Calculated properties

According to r2SCAN+SOC, Ba3Zn2Pb2Ge2 (Cm, monoclinic) has an electronic density of states near the Fermi level (within about 0.2 eV) of 0.211 states/eV per atom.
At the mBEEF level, VPt4Si5 (P3m1) shows an electronic density of states near the Fermi level (within about 0.2 eV) of 0.342 states/eV per atom.